1. F on O's site in amorphous InGaZnO4 of low density (4.75 g/cm³), at an O site originally bonded to Ga at 1.82 Å, In at 2.07 Å, In at 2.17 Å: HISS (remark: a learned potential made the glass; not checked against measurements; one site in one model) charge-state transition level (-/+) under the CBM 0.27 eV